{"compound": "monoclinic ReCoCu₂AuGe", "space_group": "No. 12", "method": "r2SCAN", "largest atomic magnetic moment [μ_B]": 1.04, "μ_0M_s [T]": 0.00, "magnitude of the spin polarisation P at the Fermi energy [%]": 0.00, "E(lowest non-FM order) − E(FM) [meV per magnetic atom]": -5}
{"compound": "monoclinic Cu₃NiO₄(O₂)", "space_group": "No. 15", "method": "r2SCAN+U", "ρ [g cm⁻³]": 5.87, "formation energy with respect to competing phases [meV per atom]": 33}
{"compound": "Sr3MgGeP4", "space_group": "Pc", "method": "r2SCAN", "magnetization M [μB/atom]": 0.0}
{"compound": "tetragonal FeRuIrAl", "space_group": "No. 99", "method": "r2SCAN", "calculated energy band gap [eV]": 0.0}
{"compound": "tetragonal MgSe", "space_group": "No. 140", "method": "r2SCAN", "ρ [g cm⁻³]": 3.11, "formation energy with respect to competing phases [meV per atom]": 108, "energy of cohesion [eV per atom]": 3.48, "observed": "MgSe (phase not stated): cohesive energy = 662 kJ/mol (heats of formation); MgSe (rock salt, Fm-3m): density = 4.21 g/cm³"}
{"compound": "monoclinic La₂NbAg", "space_group": "No. 13", "method": "r2SCAN", "remark": "the magnetic order is undecided", "magnetization M [μB/atom]": 0.3}
{"compound": "orthorhombic SnNbO₃F", "space_group": "No. 33", "method": "HSE06", "magnetization M [μB/atom]": 0.0}
{"compound": "monoclinic SnGeSi₂", "space_group": "No. 10", "method": "r2SCAN", "magnetization M [μB/atom]": 0.0}